formula  space group  case  method  density of states within about 0.4 eV of the Fermi level [states/eV per atom]
ordered W0.5Mo0.5N  P3m1, no. 156  S replacing N (site 3 of 4), -1.6% equibiaxial strain parallel to (0001), S doping level 25%  DFT (PBE)  0.534